Calculated properties

Within r²SCAN+rVV10, Cu2GaSbSe4 in I-42m, tetragonal is found to have a formation energy of -0.3 eV atom⁻¹. intermetallic CoNi4 in Immm, orthorhombic was studied in DFT-r2SCAN, where its formation energy equals 0.0 eV atom⁻¹. Within PET-OMat-S (machine-learned potential), intermetallic BaMgAu2 in R-3m, rhombohedral is found to have a formation energy of -0.7 eV atom⁻¹. AsBi2P3 in Cm, monoclinic was studied in r²SCAN+D3(BJ), where its formation energy equals 0.1 eV atom⁻¹. In2PSb in P3m1 was studied in DFT (LDA), where its formation energy equals -0.1 eV atom⁻¹. Within DFT-r2SCAN, Cs3PS3 in R3m, rhombohedral is found to have a formation energy of -1.1 eV atom⁻¹. InScO3 in Imma was studied in DFT-r2SCAN, where its formation energy equals -2.7 eV atom⁻¹. Ca6Al2N (calcium aluminum nitride) in C2/m, monoclinic was studied in r²SCAN-L (remark: doubtful: it includes the strain energy of another functional's geometry), where its formation energy equals -0.4 eV atom⁻¹. Within DFT (LDA), Cd4HgSe5 (cadmium mercury selenide) in R3m, rhombohedral is found to have a formation energy of -0.5 eV atom⁻¹. SrCaAg2 in P4/mmm was studied in MS-B86bl, where its formation energy equals -0.3 eV atom⁻¹. Within PET-OMAD-S+D3(BJ) (machine-learned potential), K2HSeI in P2_1/m, monoclinic is found to have a formation energy of -1.1 eV atom⁻¹. Within DFT-PBEsol, Hf2TiRh3Ni2B in Amm2 is found to have a formation energy of -0.8 eV atom⁻¹.